crystal	system	functional	result
gaseous NiH2	name: nickel dihydride	ωB97M-V//ωB97X-D3(BJ)	Ni 3d weight in the excess-electron MO of the relaxed anion 66 %; Ni 4s weight in the excess-electron MO of the relaxed anion 32 %; RMS radius of the excess-electron orbital in the relaxed anion 1.3 Å
gaseous NiH(dmap)	name: (1-dimethylamino-2-propoxo)hydridonickel	ωB97M-V//ωB97X-D3(BJ)	Ni 3d weight in the excess-electron MO of the relaxed anion 91 %; O 2p weight in the excess-electron MO of the relaxed anion 6 %; RMS radius of the excess-electron orbital in the relaxed anion 1.0 Å